r²SCAN+SOC predicts that Y4PNS2 in P2/m has a DOS near E_F (about ±0.2 eV) of 0.283 states/eV per atom.